Computed values

the conversion of adsorbed 1,3-cyclohexadiene into cyclo[CH$_{2}$CHCHCHCHCH]* and H* on Mo(110) precovered with 3.6 N(CH$_{3}$)$_{2}$/nm² (1.12 nm² cell, chd: 1,3-cyclohexadiene) was studied in harmonic transition-state theory on r²SCAN+rVV10//rev-vdW-DF2 (remark: the same calculation in rev-vdW-DF2 missed its lab check on clean surfaces' barriers; the layer rearranges into a higher form than its reference, and a lower one may exist; may be too fast, as any rise to the separated fragments isn't counted), where its log₁₀ of the forward rate constant k$_{f}$ (s⁻¹) at 200 °C equals 11.7, its log₁₀ of the forward rate constant k$_{f}$ (s⁻¹) at 300 °C equals 12.0 and its log₁₀ of the forward rate constant k$_{f}$ (s⁻¹) at 400 °C equals 12.2. Within harmonic transition-state theory on RPBE//rev-vdW-DF2, the surface reaction IrF(ads) + H(ads) → Ir(ads) + HF(ads) on Ir(100) (remark: the saddle is only one stage's, and another may be higher; DFT didn't follow the whole path) is found to have a log10(k$_{f}$/s⁻¹) at 200 °C, per site at unit coverages of -2.4, a log10(k$_{f}$/s⁻¹) at 300 °C, per site at unit coverages of 0.4, a log10(k$_{f}$/s⁻¹) at 400 °C, per site at unit coverages of 2.3 and a log10 of the reverse rate constant in s⁻¹ at 300 °C, per site at unit coverages of 10.4.